Computed values

Calculations on tetragonal In11Se16 in P-4m2 with r2SCAN+rVV10 yield a C11 of 74.3 GPa, a C12 of 28.3 GPa, a C13 of 42.8 GPa, a C33 of 51.0 GPa, a C44 of 26.0 GPa and a C66 of 7.8 GPa.
With r2SCAN, we obtain for LaSn2 in Cmmm a C11 of 107 GPa, a C12 of 35.2 GPa, a C13 of 42.6 GPa, a C22 of 48.8 GPa, a C23 of 42.7 GPa and a C33 of 94.4 GPa.
Calculations on SrPt2In2 in C2/m with r2SCAN yield a C46 of 5.3 GPa.
With r2SCAN, we obtain for monoclinic Sc3S4 in C2/m a C11 of 117 GPa, a C12 of 43.9 GPa, a C13 of 38.7 GPa, a C22 of 155 GPa, a C23 of 28.5 GPa and a C33 of 148 GPa.